Sc2TiZn6 (P6/mmm), (10-10) surface, 12.8 Å film by DFT-PBEsol → surface energy 1.66 J/m2
trigonal Ti₂HfC₂N (P3m1), (112̄0) slab, 9.3 Å film by DFT-PBEsol → density of states within about 0.2 eV of the Fermi level 0.365 states/eV per atom
tetragonal Ag₃Pd₄Te (I4/mmm), neutral point defect Vac_Te, 32-atom cell by DFT-PBEsol → density of states within about 0.4 eV of the Fermi level 0.390 states/eV per atom
hexagonal Sn₃Co₂RuSc₃ (P6̄2m) by PET-OMat-S (machine-learned potential) (remark: without LO-TO splitting) → highest zone-center phonon 253 cm-1
β-InSe, Re substituting for Se, 25% Re by r2SCAN+rVV10 → computed gap between filled and empty levels 0.000 eV
MgZn5O6 (C2/m) by DFT-r2SCAN → electron effective mass 0.24 m_e
Zr2O (P-3m1), neutral O interstitial, 27-atom cell, O-rich by DFT-r2SCAN → formation energy -5.82 eV
Zr2Co2Au (P4/mbm), (100) surface, 3.4 Å film by SevenNet-l3i5 (machine-learned potential) → surface energy 1.71 J/m2
trigonal ordered Mg₀.₅Hg₀.₂₅Zn₀.₂₅S (P3m1), (112̄0) slab, 6.0 Å film by DFT-HSE06 → electron affinity 3.38 eV
tetragonal ordered TiTa₀.₅Nb₀.₅RuAl₅ (I4/mmm) by TPSS → formation energy -0.32 eV/atom
NaSnF2Br (P21/m), (010) surface, 4.0 Å film by DFT-PBEsol → electron affinity 2.00 eV
orthorhombic GaCu₈Ge₂ (Immm) by DFT-PBEsol → formation energy -0.01 eV/atom
tetragonal ordered ZnSn₀.₅Si₀.₅As₂ (I4̄2m), (100) slab, 8.5 Å film by HISS → electron affinity 4.79 eV
GaAlAs2 (P-3m1), Zn substituting for Ga, 1 in 9 by r2SCAN+SOC (remark: doubtful: it includes the strain energy of another functional's geometry) → substitution energy 0.13 eV
tetragonal AuZr₈ (I4/mmm), (001) slab, 6.3 Å film by DFT-HSE06 (remark: doubtful) → density of states within about 0.2 eV of the Fermi level 0.970 states/eV per atom
orthorhombic TiRbKBrCl₅ (Imm2) by r2SCANh (remark: doubtful: it includes the strain energy of another functional's geometry) → energy of mixing from Rb2TiBrCl5 and K2TiBrCl5 in the I4mm structure 1.014 meV/atom